Simulation summary

Within rVV10+U, a sheet of USbAsO6 (Cm) (2 layers) is found to have a cleavage energy of 0.59 J/m^2.

Within rVV10, a freestanding sheet of GeAs₂Te₄ (R3̄m) (2 layers thick) is found to have a cleavage energy of 0.46 J/m^2.

Within rVV10, a sheet of InSb3S2Te4 (P1) (1 layer) is found to have a cleavage energy of 0.39 J/m^2.

A freestanding sheet of ZrSn₂S₅Se (Cm) (2 layers thick) was studied in rVV10, where its cleavage energy equals 0.36 J/m^2.